Task: estimate the optB88-vdW//rev-vdW-DF2 result for CH3CH(CH3)OH on Ir(111) with 2.9 preadsorbed PF3 per nm² (1.03 nm² cell) (remark: the same calculation in rev-vdW-DF2 missed its lab check on clean surfaces).
Answer: E_ads (negative if bound) -1.08 eV and coverage-induced change in adsorption energy from the clean surface (positive if weaker) -0.16 eV

Q: What does binary-encounter-Bethe (BEB) theory on G0W0 levels//ωB97X-D3(BJ) give for gaseous BF(OH)2 (name: fluorodihydroxyborane) (remark: not checked against measurements)?
A: The electron energy at the ionization cross section maximum is 102 eV.

Q: What does r²SCAN+rVV10 give for one Kr atom in La2Si2O7 in the amorphous state (at one cell's bottleneck, centred 1.75 Å from the nearest atom of the undisturbed glass, closest contact Kr to O 2.71 Å, at the transition state) (remark: a learned potential made the glass; bonds of the glass change; what the saddle joins is unconfirmed; one of the path's saddles is unconfirmed, so the barrier may be too low; a lower path may be missing)?
A: The highest harmonic frequency of the guest (host atoms fixed) is 200 cm⁻¹ and the 2nd largest harmonic wavenumber of the guest species with the host immobilized is 130 cm⁻¹.

Q: What does HSE give for the complex formed by hafnium at the aluminum position and hafnium at the aluminum position in AlN (charge 0, spin 1, about Cs symmetry, nucleus: N with 3 Al at 1.84 to 1.88 Å and 1 Hf at 2.05 Å, 2.05 Å from the atom with the most spin, mean of 2 alike) (remark: the ground state is unsure)?
A: The principal component of A(¹⁴N) with the smallest absolute value is 3.47 MHz, the ¹⁴N HFC principal value Aii (second largest in magnitude) is 3.61 MHz, the ¹⁴N HFC tensor principal value of greatest magnitude is 6.49 MHz and the core polarisation term of the ¹⁴N isotropic HFCC is -0.60 MHz.

Q: What does RPBE ΔSCF on r²SCAN+rVV10 geometries give for a Si atom (in C4H10NSi; bonded to N, and to 3 Rh of the surface) of reacted SiH3(NEt2) (split into C4H10NSi (on Rh) and 3 × H (on Rh)) on bare (111)-oriented rhodium surface (coverage 1.01 per nm²) (remark: not checked against measurements; other products may be lower)?
A: The core-level Si 2p3/2 binding-energy shift (relative to Si bonded to 3 H and N in gaseous SiH3(NEt2), after adding the adsorbate-free surface's work function) is -2.12 eV.

Q: What does r²SCAN+rVV10 give for one Ar atom in MgAl2O4 in the amorphous state (at one cell's bottleneck, in a ring of 4 Al, 1 Mg and 5 O atoms, centred 1.36 Å from the nearest atom of the undisturbed glass, closest contact Ar to O 2.37 Å) (remark: not checked against measurements; a learned potential made the glass; bonds of the glass change; a lower path may be missing)?
A: The permeation activation energy EP (maximum along the most favorable pathway through the glass, measured from the free gas) is 4.88 eV, the migration energy Em (deepest site to the peak of the lowest-barrier path across the glass) is 2.91 eV and the zero-point contribution to the permeation barrier is 0.04 eV.

Q: What does HSE06 on r²SCAN geometries give for an O atom (bonded to 3 In and 1 Ga; to 2 In and 1 Ga without the defect; 2.58 Å from the defect) at an O vacancy with one H 4.4 Å away (charge +1; as H on metal; the missing O was bonded to 2 Ga and 1 Zn; the metals nearest to the vacant site are Ga at 1.8 Å, Ga at 2.0 Å, Zn at 2.7 Å, Zn at 2.9 Å and Zn at 3.2 Å) in non-crystalline InGaZnO4 formed by cooling at 3 kelvin per picosecond (remark: such values missed their lab check; a learned potential made the glass)?
A: The ¹⁷O NMR quadrupolar coupling parameter C_Q is 3.48 MHz.

Q: What does r²SCAN molecular dynamics give for one impact of a neutral 25 eV Ar atom on α-quartz (SiO2) (0001) with 9.7 geminal silanols per nm² and 2.8 per nm² of added HF (incident along the normal, aimed at a point 0.1 Å from the highest Si atom, on a line that passes 1.57 Å from H 1.6 Å above the top and 1.78 Å from O 1.6 Å above the top, slab at 0 K, at the moment of the greatest force on the projectile) (remark: one trajectory, not a mean)?
A: The net force on the projectile is 18.5 eV/Å, the separation between the projectile and its nearest O neighbour is 1.81 angstrom and the projectile depth d below the host's uppermost atom (d < 0 above it) is -0.87 angstrom.

Q: What does RPBE on rescaled r²SCAN geometries give for an isolated 1.69 nm thick (110) slab of Al2Sc (Fd-3m) (13 atomic layers, both faces Al-terminated)?
A: The N(EF) is 0.663 states/(eV atom).

Task: estimate the r²SCAN on HSE06 geometries result for tungsten at the hafnium position in ordered Hf0.5Zr0.5O2 (Pc) (polar orthorhombic phase, Hf and Zr in alternate (001) planes, charge +1, spin 1/2, about C1 symmetry, nucleus: Zr with 7 O at 2.03 to 2.28 Å, 3.49 Å from the atom with the most spin).
Answer: Voronoi atomic spin population ρ 0.003 electrons

Task: estimate the GGA-PBEsol result for diffusion of the N self-interstitial along the Σ9 (221)[1-10] symmetric tilt grain boundary in rock-salt TiN (remark: not checked against measurements).
Answer: migration barrier along [1-10] 2.83 eV, migration barrier along [11-4] 3.13 eV, migration barrier along the easiest direction, referenced to bulk 2.06 eV and migration barrier in the easiest direction minus the bulk's, plus the segregation energy -2.92 eV

Q: What does ωB97M-V//ωB97X-D3(BJ) give for the gas-phase dissociative ionization e⁻ + Ni(NMe2)2 → Ni(NMe2) + NMe2⁺ (rearranged) + 2 e⁻ (remark: not checked against measurements; a ground state's spin is unsure)?
A: The reaction threshold energy from thermochemistry at 0 K is 8.56 eV.